(31-42) twin in hcp Zr
functional: r2SCAN
remark: not checked against measurements; r2SCAN puts another bulk phase lower; may depend on the cell's size; the boundary is a wide layer
work of separation: 2.99 J/m2